Computed values

rhombohedral Sn4Cu2Ni(0001) slab in R-3m, rhombohedral, thickness t = 8.8 Å; r²SCAN+rVV10; surface energy σ: 1.0 J m⁻²